| Compound | Space group | System | Method | Remark | Energy of substitution [eV] |
|---|---|---|---|---|---|
| ordered Ta0.25Nb0.75Se2 | P2/m, #10 | substitutional vanadium on the Nb site (site 1 of 2), 1 in 6 | PET-OMat-S (machine-learned potential) | - | 0.15 |
| AlGa2N2As | P3m1, #156 | substitutional Si on the N site (next to 4 Ga), 1 in 8 | PBEsol | - | 1.77 |
| Cu2S | Cmcm, #63 | substitutional P on the S site, 1 in 8 | LDA | doubtful: it includes the strain energy of another functional's geometry | 0.79 |
| Mg3Sb2 | P-3m1 | Li substituting for Mg (7-fold site), 1 in 27 | PBEsol | - | 0.04 |
| SnSi5 | P3m1, #156 | substitutional Mg on the Si site (site 2 of 5), 1 in 20 | r2SCAN+rVV10 | - | 1.51 |
| SnMg2SiN4 | I-4, #82 | substitutional Bi on the Mg site (site 2 of 2), 1 in 8 | PBEsol | doubtful: it includes the strain energy of another functional's geometry | 5.08 |
| Te5Se4 | P1 | Sb substituting for Se (site 2 of 4), 1 in 16 | PBE | doubtful: it includes the strain energy of another functional's geometry | 0.23 |
| TiHfS2Se2 | Pm, #6 | substitutional As on the Se site (next to 1 Hf and 2 Ti), 1 in 8 | LDA | doubtful: it includes the strain energy of another functional's geometry | 1.67 |
| MgCdSn2O6 | R3 | Ag substituting for Mg, 1 in 4 | PBEsol | doubtful: it includes the strain energy of another functional's geometry | 6.57 |
| SnSi7 | Amm2 | Bi substituting for Sn, 1 in 4 | PET-MAD-S 1.6 (machine-learned potential) | - | 0.85 |
| Ti4Sb3 | I-43d, #220 | substitutional Ga on the Sb site, 1 in 12 | PET-OMat-S (machine-learned potential) | - | 0.21 |
| TiMoN2 | P-6 | In substituting for Mo (site 1 of 3), 1 in 9 | PBEsol | - | 3.60 |